Computed values

Al3 Ir2 Pd1 Y3 (P-62m)
functional: r²SCAN
formation enthalpy: -0.93 eV per atom

Co5 Pd1 (Cmmm)
functional: r²SCAN
average volume of cobalt atoms by Bader partitioning: 10.9 Å³
average volume of palladium atoms by Bader partitioning: 15.1 Å³

As2 Au4 Ba1 (C2/m)
functional: r2SCAN+rVV10
As quadrupolar coupling magnitude: 132 MHz
highest ν_NQR(As): 66.8 MHz

In2 La5 Pt1 (Pbam)
functional: r²SCAN
hyperbolic bandwidth: 0.00 eV
average interband ε₂ between 800 and 2500 nm: 40

Ca1 Cu3 O4 (Pm-3n)
functional: r²SCAN
DOS effective mass md* of the conduction band: 2.6 m0
effective conduction band density of states (300 K): 1e+20 cm⁻³
ΔE to next CB (same spin): 0.00 eV
mh: 2.4 m0
density of states effective mass of holes: 4.7 m0
VB effective density of states at room temperature: 2.5e+20 cm⁻³

In2 La7 Pt2 (Imm2)
functional: r²SCAN
DOS at EF with SOC: 0.98 per eV per atom

As1 S3 Sc8 Se4 (R-3m)
functional: r²SCAN
average volume of scandium atoms by Bader partitioning: 11.2 Å³
average volume of arsenic atoms by Bader partitioning: 28.7 Å³
average volume of selenium atoms by Bader partitioning: 29.1 Å³
average volume of sulfur atoms by Bader partitioning: 25.2 Å³

K1 Mn1 Np1 O6 (P312)
functional: r2SCAN+U
formation enthalpy: -2.20 eV per atom

Hf2Pt3Au3 (R32)
functional: r²SCAN
Hf 5d orbital occupancy per atom: 3.0
occupied Hf 5d band center relative to the Fermi level: -3.30 eV
Pt 5d orbital occupancy per atom: 9.0
occupied Pt 5d band center relative to the Fermi level: -3.60 eV
Au 5d orbital occupancy per atom: 9.6
occupied Au 5d band center relative to the Fermi level: -5.06 eV

Ag1 Ba2 Ga4 Pd3 (P-4m2)
functional: r²SCAN
minimum palladium–gallium bond distance d_min: 2.61 Å
minimum silver–gallium bond distance d_min: 2.62 Å
minimum barium–palladium bond distance d_min: 3.45 Å

Nb1 Pd1 Sn1 (P6_3/mmc)
functional: r²SCAN
spectral position of the reflectivity minimum: 570 nm
dip reflectivity R_dip: 43 %

SrYZn4 (P6/mmm)
functional: r²SCAN
C11: 116 GPa
C12: 37.9 GPa
C13: 21.5 GPa
C33: 85.2 GPa
C44: 17.7 GPa

ScAu8Ga2 (C2/m)
functional: r²SCAN
Sc 3d PDOS at EF (states/eV/Sc atom): 0.42
Au 5d PDOS at EF (states/eV/Au atom): 0.041
Ga 4s PDOS at EF (states/eV/Ga atom): 0.059
Ga 4p PDOS at EF (states/eV/Ga atom): 0.23

Ba1 Pt2 Se3 (P4_12_12)
functional: r2SCAN+rVV10
valence-band hole effective mass within the ab plane: 2.6 m0
effective mass of holes in the c direction: 2.7 m0

Cl6 Co2 Na1 Rb1 (C2/c)
functional: r2SCAN+U+rVV10
zz component of the Rb electric-field-gradient tensor in its principal axis system: -1.47 ×10²¹ V/m²
quadrupole asymmetry parameter for rubidium: 0.47
Rb quadrupolar coupling magnitude: 4.76 MHz
highest ν_NQR(Rb): 2.47 MHz
zz component of the Na electric-field-gradient tensor in its principal axis system: -1.26 ×10²¹ V/m²
quadrupole asymmetry parameter for sodium: 0.47

Co1 In2 Sc5 (Pbam)
functional: r²SCAN
magnetization M: 0.00 Bohr magnetons per atom